DFT results

* Hf₂TiN₃ (space group #12), Cl_N (site 2 of 2), 1 out of 15: optB86b-vdW (remark: doubtful: it includes the strain energy of another functional's geometry) substitutional energy 4.86 eV
* ordered W₀.₅Mo₀.₅P₁.₅As₀.₅ (space group #8): PBE density of states N(E) averaged over approximately E_F ± 0.4 eV 0.363 states/eV per atom
* ε-tantalum(III) nitride (space group #189), (101̄0) slab, film 7.5 angstroms in thickness: PBE (remark: doubtful: it includes the strain energy of another functional's geometry) surface energy γ 2.91 J/m2
* TaC (tantalum(IV) carbide) (space group #186), neutral Cᵢ, 32-atom simulation cell, Ta-rich chemical potentials: PBEsol defect formation energy 1.89 eV
* ordered CsCd₀.₅Hg₀.₅Cl₃ (space group #225): r2SCAN (remark: doubtful) hole effective mass (harmonic mean over directions) 0.593 m0
* hexagonal perovskite caesium magnesium chloride, (112̄0) slab, film 7.4 angstroms in thickness: PBE surface energy γ 0.13 J/m2
* ZrTa₂Si₆ (space group #21): SCAN density of states N(E) averaged over approximately E_F ± 0.4 eV 0.242 states/eV per atom
* CdCl2-type CoCl2 (space group R-3m), sheet, 1 layer: r2SCAN+rVV10 ionisation energy 6.90 eV